Computed values

Within DFT-r2SCAN, Sc dissolved in nickel monosilicide in No. 62 (chemical potentials bounded by the elemental phases or spontaneous vacancy formation, competing compounds not considered) (remark: this method missed its lab check; this route is in doubt) is found to have an equilibrium activation energy of diffusion by Ni vacancies, from its most stable site (Ni-rich) of 6.48 eV and an equilibrium activation energy of diffusion by Ni vacancies, from its most stable site (Si-rich) of 3.64 eV.